First-principles data

DFT-PBEsol gives Mg3Y3CuSi2 in P-62m a formation energy of -0.55 eV/atom.
DFT-r2SCAN gives VTiHfSi2Ge in #59 a formation energy of -0.36 eV/atom.
r2SCAN+rVV10 gives OsW3S4 in #2 (remark: doubtful: it includes the strain energy of another functional's geometry) a formation energy of -0.28 eV/atom.
DFT-HSE06 predicts that AlGa5P4As2 in #8 has a formation energy of -0.52 eV/atom.
DFT (LDA) predicts that Ag5Pt3 in #65 (remark: doubtful: it includes the strain energy of another functional's geometry) has a formation energy of 0.06 eV/atom.
PET-OMat-S+D3(BJ) (machine-learned potential) predicts that Sb3As5Se12 in #6 has a formation energy of -0.15 eV/atom.
DFT-PBEsol gives CrCo3 in I4/mmm (remark: doubtful) a formation energy of 0.02 eV/atom.
r2SCAN+D3(BJ)-ATM predicts that NaBi2NbO6 in P21/c has a formation energy of -2.01 eV/atom.